[r2SCAN] In3Rh4Y (space group R-3m, #166): colour CIELAB (L*) = 74, colour CIELAB (a*) = 1, colour CIELAB (b*) = 0.00, colour CIELAB (C*) = 2
[r2SCAN] Co15Mg2La2 (space group R-3m, #166): net magnetic moment = 1.26 μB per atom
[r2SCAN+rVV10] Al2AuAgTe4 (space group I-4, #82): bulk over shear modulus = 2.93, longitudinal sound speed = 3.62 km/s, transverse sound speed = 1.75 km/s, mean sound speed = 1.97 km/s, Debye temperature = 189 K, minimum lattice thermal conductivity = 0.41 W/(m K)
[r2SCAN] ErNiGa4 (space group Cmcm): nearest neighbours (Ni–Ga) = 2.32 Å, nearest neighbours (Ga–Ga) = 2.59 Å, nearest neighbours (Er–Ga) = 2.86 Å
[r2SCAN] CaTa2O11P2 (space group C2/c, #15): gap slope with pressure = 49.9 meV/GPa, theoretical gap slope with log volume = -4.64 eV, theoretical least direct gap slope with log volume = -4.53 eV, hydrostatic bulk modulus = 93.1 GPa
[r2SCAN] ZnNbTa (space group Cmmm, #65): field gradient Vzz (Nb) = -3.37 ×10²¹ V/m², field gradient's asymmetry (Nb) = 0.27, quadrupole coupling size (Nb) = 26.0 MHz, highest NQR line (Nb) = 4.32 MHz, field gradient Vzz (Zn) = -1.66 ×10²¹ V/m², field gradient's asymmetry (Zn) = 0.72
[r2SCAN+rVV10] Rb2UO2Cl4 (space group C2/m): field gradient Vzz (Rb) = 1.82 ×10²¹ V/m², field gradient's asymmetry (Rb) = 0.64, quadrupole coupling size (Rb) = 5.88 MHz, highest NQR line (Rb) = 3.13 MHz, field gradient Vzz (U) = 72.2 ×10²¹ V/m², field gradient's asymmetry (U) = 0.16
[r2SCAN+U] MoSn3Ba4O12 (space group I4/mmm, #139): mean spins with what they induce (Mo) = 2 μB
[r2SCAN] Au2Ca3Ge (space group Cmmm, #65): unscreened plasma energy of free electrons = 4.31 eV, least unscreened plasma energy over polarisations = 3.16 eV, lowest plasmon = 11.66 eV, plasmonic quality −ε1/ε2 at 633 nm = 0.79, sunlight absorbed by an opaque piece = 32 %, daylight through a 10 nm film = 43 %
[r2SCAN+rVV10] CaMnSb2 (space group P4/nmm): theoretical band gap with spin-orbit coupling = 0.00 eV
[r2SCAN] AlCuTi (space group P-62m, #189): volume = 14.4 Å³ per atom
[r2SCAN] LiPbRu2O8 (space group C2/m), 99Ru Mössbauer spectrum: isomer shift against Ru metal (Ru) = 0.57 mm/s, quadrupole coupling (Ru) = 0.16 mm/s, field gradient Vzz (Ru) = 2.09 ×10²¹ V/m², field gradient's asymmetry (Ru) = 0.16
[r2SCAN] Sn3AlPd4La2 (space group P-4m2, #115): electrons per atom (filled shells, La 5d) = 2.0, band centre from the Fermi level (filled shells, La 5d) = -2.10 eV, electrons per atom (filled shells, La 4f) = 0.1, band centre from the Fermi level (filled shells, La 4f) = -1.71 eV, electrons per atom (filled shells, Pd 4d) = 9.3, band centre from the Fermi level (filled shells, Pd 4d) = -3.36 eV
[r2SCAN+rVV10] TlSO2Cl (space group P2_1, #4): formation energy = -1.10 eV per atom
[r2SCAN] TiPbS2 (space group R-3m, #166): net magnetic moment = 0.12 μB per atom
[r2SCAN] TiCrPdO6 (space group P4_2nm, #102): bulk over shear modulus = 2.56, longitudinal sound speed = 7.97 km/s, transverse sound speed = 4.04 km/s, mean sound speed = 4.53 km/s, Debye temperature = 623 K, minimum lattice thermal conductivity = 1.9 W/(m K)
[r2SCAN+U+rVV10] ZrTiBr6 (space group P-1): net magnetic moment = 0.00 μB per atom
[r2SCAN] tetragonal TiMg2O4: mean Bader basin volume (Mg) = 4.9 Å³, mean Bader basin volume (Ti) = 6.8 Å³, mean Bader basin volume (O) = 14.6 Å³
[r2SCAN] Sr5Ge3 (space group I4/mcm, #140): states at the Fermi level per eV per atom of its element (Sr 4d) = 0.19, states at the Fermi level per eV per atom of its element (Ge 4s) = 0.006, states at the Fermi level per eV per atom of its element (Ge 4p) = 0.27
[r2SCAN+U] V2O3F3 (space group P1, #1): hole mass (at 5° from c) = 5.3 m_e
[r2SCAN] Ir2Rh9Cr (space group P4/mmm, #123): site moments (Cr) = 2.69 μB, site moments (Ir) = -0.09 μB
[r2SCAN] ZrCs2O3 (space group Cmcm, #63): elastic constant (C11) = 78.6 GPa, elastic constant (C12) = 30.2 GPa, elastic constant (C13) = 17.8 GPa, elastic constant (C22) = 64.8 GPa, elastic constant (C23) = 32.3 GPa, elastic constant (C33) = 124 GPa
[r2SCAN] Ru3Tb2Ge5 (space group Ibam, #72) (remark: metallic, and in good metals electrons carry most of the heat): bulk over shear modulus = 1.91, longitudinal sound speed = 5.20 km/s, transverse sound speed = 2.89 km/s, mean sound speed = 3.21 km/s, Debye temperature = 368 K, minimum lattice thermal conductivity = 0.90 W/(m K)
[r2SCAN] Mg2BN2Br (space group C2/c, #15): mean Bader charge (Mg) = 1.72 e, mean Bader charge (B) = 2.21 e, mean Bader charge (N) = -2.38 e, mean Bader charge (Br) = -0.89 e